Mo2Ni3Si Laves phase was studied in r²SCAN, where its formation enthalpy equals -0.3 eV atom⁻¹. Within r2SCAN+U, In3NiO6 (Pa-3) is found to have a theoretical bandgap of 1.3 eV.